| compound | symmetry | case | functional | remark | result |
|---|---|---|---|---|---|
| tetragonal Bi2O2Se | I4/mmm, No. 139 | at 1.5 gigapascals | PBE | without LO-TO splitting | top optical phonon 426 cm⁻¹ |
| R8 Si | R-3, No. 148 | ε_biax = +0.5% in the (0001) plane | SCC-DFTB (tight binding) | - | lowest optical phonon at the zone centre (negative if imaginary) 135.2 cm⁻¹ |
| orthorhombic Ga3AsSb2 | Imm2, No. 44 | - | PBEsol | - | volume 26.6 Å³ per atom |
| GeSb2S4 | - | sheet | PBEsol | - | lattice constant a 3.806 Å; mean distance to the nearest neighbour 2.634 Å; height between the outermost atoms 9.820 Å; shortest distance from Sb to its first shell of neighbours 2.638 Å; longest distance from Sb to its first shell of neighbours 2.860 Å |